Task: estimate the r²SCAN+D4 result for Al1 Br8 Nb1 in Cmcm.
Answer: lattice energy (E_latt) 106.0 kJ mol⁻¹

Q: What does DFT (r2SCAN) give for Cd3 Cs1 K2 P3 in P-62m?
A: The atomic volume is 30 A^3/atom.